DFT results

formula & case & theory & interatomic distance R(S-H) for the bond cleaved during the reaction [angstrom] & MBO(S–H) for the bond broken during the reaction & distance between the Ni and S atoms that become bonded in the reaction [angstrom] & Mayer bond order of the Ni–S bond formed in the reaction & distance between the Ni and H atoms that become bonded in the reaction [angstrom] & Mayer bond order of the Ni–H bond formed in the reaction \\
\hline
pre-reaction complex of the gas-phase oxidative addition NiCl2 + H2S → NiH(SH)Cl2 & triplet electronic state & ωB97X-D3(BJ) & 1.34 & 0.96 & 2.36 & 0.54 & 2.87 & 0.00 \\